{"compound": "monoclinic ZrO2", "space_group": "P21/c", "system": "Nb on Zr's site next to interstitial H, charge -1, C1 symmetry", "method": "HSE06 at r²SCAN's lattice", "bond length r(H–Nb) in the defect centre [Å]": 1.771}